DFT results

formula; system; functional; remark; Si–N distance (attacked atom to the molecule's N) [Å]
amorphous SiC:H with a hydrogen content of 42 at.% (simulation cell Si40C44H60); reaction Si-CH3 + NH3 → Si-NH2 + CH4 of one molecule with one Si-CH3 bond, at one 1.85 Å bond picked for a low transition state, with the attacked Si bonded to 4 C, and the leaving C to 3 H and 1 Si at angles of 105°, 111° and 116° to the bond, in the product; r2SCAN+rVV10; the glass is a bond-switching model; 1.71
hydrogenated silicon nitride glass (SiN:H, H atomic fraction 20%) represented by Si44N62H26; reaction Si-H + NH3 → Si-NH2 + H2 of one molecule with one Si-H bond, at one 1.46 Å bond picked as typical, with the attacked Si bonded to 1 H and 3 N, and the leaving H to 1 Si, in the product; r2SCAN+rVV10; the glass is a bond-switching model; 1.67